First-principles data

formula & symmetry & system & theory & remark & result \\
\hline
Sn5O6 & P21/c & F substituting for O (site 2 of 3), 1 in 24 & r²SCAN+rVV10 & - & length of lattice vector a 13.58 Å; length of lattice vector b 4.834 Å; unit-cell parameter c 5.763 Å; mean dopant–neighbour distance over the 3 closest atoms 2.318 Å; relative change in volume per atom 0.069 % \\
BaPtZn & P-6m2 & - & HSE06 & - & N(E) within ~0.2 eV of E$_F$ 0.322 states/eV per atom; average band velocity magnitude at E$_F$ 6.050 10⁵ m/s \\
CoAuSn$_6$ & R$\bar{3}$, no. 148 & substitutional Pd on the Au site (PdAu), 1 in 4 & PBEsol & - & N(E) within ~0.4 eV of E$_F$ 0.548 states/eV per atom \\
Zr$_2$FeSi$_2$ & C2/m, no. 12 & neutral Fe-on-Si antisite (FeSi) (9-fold site), 30-atom cell & EV93 & doubtful & N(E) within ~0.4 eV of E$_F$ 0.754 states/eV per atom; spin polarization around the Fermi energy -2.27 %; net μ$_{spin}$ per cell 3.078 μB; largest atomic spin magnetic moment 1.905 μB \\
CaBi$_2$O$_4$(001) surface & C2/m, no. 12 & 6.1 Å film & HSE06 & - & calculated smallest direct gap 3.697 eV \\
Ga4AlPSb4 & Imm2 & - & PBEsol & - & bulk elastic modulus 57 GPa \\
Y$_6$NiSn$_2$ & P$\bar{6}$2m, no. 189 & neutral Ni-on-Sn antisite (NiSn), 27-atom cell & BLYP & doubtful & net μ$_{spin}$ per cell 0.017 μB \\
Sn$_5$Ge$_4$Si$_7$ & Pm, no. 6 & neutral missing Sn atom (VSn) (next to 1 Ge, 2 Si and 1 Sn), 32-atom cell, from the pure elements & LDA & doubtful: it includes the strain energy of another functional's geometry & ΔE$_f$ 1.3 eV \\
Rh$_2$In$_9$(001) surface & P2$_1$/c, no. 14 & 4.8 Å film & r²SCAN & - & E$_{surf}$ 0.8 J/m² \\
Sr$_2$TaO$_4$(100) surface & I4/mmm, no. 139 & 8.0 Å film & r²SCAN & - & WF 2.8 eV \\
YTi3Pd12 & P4/mmm & neutral Pd vacancy (site 5 of 5), 32-atom cell & r²SCAN & - & N(E) within ~0.4 eV of E$_F$ 0.260 states/eV per atom \\
chromium mononitride (CrN) & I4/mmm, no. 139 & substitutional Cd on the Cr site (CdCr), 1 in 16 & PBEsol & - & ΔE$_{sub}$ 4.1 eV \\
Nb$_2$Pt$_2$Ag$_5$Pd$_3$ & Cm, no. 8 & - & LDA (VWN) & - & N(E) within ~0.4 eV of E$_F$ 0.620 states/eV per atom \\
NiSb$_{15}$Te$_{12}$ & Cm, no. 8 & - & PBEsol & doubtful & largest atomic spin magnetic moment 0.078 μB \\
VCr2Mn & F-43m & (110) surface, 4.0 Å film & r²SCAN+rVV10 & doubtful: the run may have ended in a false, metastable or unconverged electronic or spin state & net magnetic moment μ 2.2 Bohr magnetons per atom \\
Ga$_8$AsSb$_7$ & Amm2, no. 38 & - & HSEsol & - & calculated widest band gap in the vicinity of the Fermi level 0.807 eV; calculated highest occupied to lowest unoccupied eigenvalue gap 0.807 eV \\
rocksalt tantalum monocarbide & Fm$\bar{3}$m, no. 225 & substitutional Re on the Ta site (ReTa), 1 in 16 & r²SCAN & doubtful & ΔE$_{sub}$ 2.9 eV \\
Ag$_{16}$SiGe & C2/m, no. 12 & - & PET-OMat-S (machine-learned potential) & - & enthalpy of formation 0.1 eV per atom \\
ScIn2Hf4N7 & C2/m & Pb substituting for In, 1 in 4 & r²SCAN & - & ΔE$_{sub}$ 1.7 eV \\
MgCrAlO4 & Imma & - & PET-OMat-S (machine-learned potential) & doubtful: it relaxed to a cell whose proportions differ from the given one's by over 8% & isotropic shear modulus μ (Hill approximation) 71.48 GPa; polycrystalline Young's modulus (Hill) 186.3 GPa; highest zone-center phonon frequency of the computed cell 727.9 cm-1; VRH Poisson's ratio 0.303; aggregate compressional wave velocity V$_P$ 8.102 km/s; transverse sound velocity v$_t$ of the polycrystalline aggregate 4.306 km/s \\
BaPt$_4$B$_4$ & I4/m, no. 87 & substitutional Al on the B site (AlB), 1 in 12 & r²SCAN & - & ΔE$_{sub}$ -0.6 eV \\
CrFeCo$_4$ & P$\bar{1}$, no. 2 & - & r²SCAN & doubtful & net magnetic moment μ 1.0 Bohr magnetons per atom \\
La5IrGa2 & Pbam & (010) surface, 18.1 Å film & r²SCAN & - & mean nearest-neighbour (NN) spacing 2.961 Å; z$_{max}$ − z$_{min}$ of the slab's atomic positions 17.02 Å; separation of the closest pair of atoms 2.686 Å \\
Na$_3$Sn$_2$F$_6$Cl & R$\bar{3}$c, no. 167 & substitutional Pb on the Sn site (PbSn), 1 in 4 & SevenNet-0 (machine-learned potential) & - & ΔE$_{sub}$ 0.0 eV \\
PdZn3 & I4/mmm & (100) surface, 9.4 Å film & PBEsol & doubtful & N(E) within ~0.2 eV of E$_F$ 0.249 states/eV per atom \\
SnSbTe$_3$ & P2$_1$/m, no. 11 & - & BEEF-vdW & - & N(E) within ~0.4 eV of E$_F$ 0.496 states/eV per atom \\
Ca$_3$Au$_4$Ge$_2$ & C2/m, no. 12 & - & optB88-vdW & - & N(E) within ~0.2 eV of E$_F$ 0.438 states/eV per atom \\
Mg4Pt2Ag & R-3m & (0001) surface, 14.2 Å film & LDA & - & WF 3.0 eV \\
VMo3 & Immm & (010) surface, 4.4 Å film & HSE12s & doubtful: it includes the strain energy of another functional's geometry & E$_{surf}$ 3.3 J/m² \\
SnGe4 & I41/a & (101) surface, 9.9 Å film, hydrogen-capped & PBEsol+D3(BJ) & - & CBM depth below vacuum 3.6 eV \\
Ag3PTe4 & Pmn21 & (100) surface, 13.0 Å film & r²SCAN & - & CBM depth below vacuum 4.0 eV \\
InGa7As8 & Pm & Si substituting for Ga (site 2 of 7), 1 in 14 & HSE06 & - & calculated widest band gap in the vicinity of the Fermi level 0.661 eV; calculated highest occupied to lowest unoccupied eigenvalue gap 0.000 eV \\